First-principles data

Crystal	Space group	Functional	Remark	ΔHf [eV/atom]	measured
cubic ZnPtTiMg	#216	SOGGA11	-	-0.61	-
MnFePdGa	F-43m	PBEsol	-	-0.17	-
monoclinic NiSiS3	#12	r2SCAN+rVV10	-	-0.69	-
tetragonal CuLaCa2	#99	LDA	-	0.00	-
monoclinic Al2Hf4Si3Ge	#8	SOGGA	-	-0.72	-
tetragonal KSbTe2	#99	r2SCAN	-	-0.50	-
cubic InY3O	#221	mBEEF	-	-1.56	-
trigonal Zn2CdCu3S6	#156	LDA	doubtful: it includes the strain energy of another functional's geometry	-0.49	-
MnP-type cobalt arsenide	-	optB88-vdW	-	-0.16	formation enthalpy = -40.6 kJ/mol (298.15 K)
rhombohedral CdSrO2	#166	HSE06	doubtful: it includes the strain energy of another functional's geometry	-1.91	-
Zr2TiN3	Immm	r2SCAN+D3(BJ)	-	-1.97	-
monoclinic PtSeS	#10	r2SCAN+D3(BJ)	-	-0.47	-
tetragonal RuSrBa2O6	#87	LDA	not the ground state; doubtful: it includes the strain energy of another functional's geometry	-2.59	-
HgIn4As4S	R3m	AM05	doubtful: it includes the strain energy of another functional's geometry	-0.21	-
CsKAg2Te2	P-3m1	TM	-	-0.61	-
hexagonal LiCsSe	#187	RPA@r2SCAN	doubtful: it includes the strain energy of another functional's geometry	-1.36	-